{"compound": "orthorhombic Li₃Sc₃Pd₂PtSi₃", "space_group": "Imm2, No. 44", "method": "DFT (PBEsol)", "formation enthalpy [eV/atom]": -0.9}
{"compound": "trigonal GaB₂NAs₂", "space_group": "P3m1, No. 156", "method": "SOGGA", "formation enthalpy [eV/atom]": -0.2}
{"compound": "Sc5Zn4Al", "space_group": "P4/mmm", "method": "DFT (PBEsol)", "formation enthalpy [eV/atom]": -0.4}
{"compound": "Zr3MnPd4", "space_group": "P4/mmm", "method": "DFT (PBEsol)", "formation enthalpy [eV/atom]": -0.6}
{"compound": "Li2GeSe3", "space_group": "Cc", "method": "HSE06 hybrid DFT", "remark": "doubtful: it includes the strain energy of another functional's geometry", "formation enthalpy [eV/atom]": -0.9}
{"compound": "orthorhombic LaOsAl₄", "space_group": "Pmma, No. 51", "method": "rMS-RPBEl", "remark": "doubtful: it includes the strain energy of another functional's geometry", "formation enthalpy [eV/atom]": -0.5}
{"compound": "Ti8GaC4", "space_group": "I4/m", "method": "PET-OMAD-S (machine-learned potential)", "formation enthalpy [eV/atom]": -0.7}
{"compound": "orthorhombic U₂CoPtGa", "space_group": "Pmc2₁, No. 26", "method": "DFT-LDA", "remark": "doubtful: it includes the strain energy of another functional's geometry", "formation enthalpy [eV/atom]": -0.3}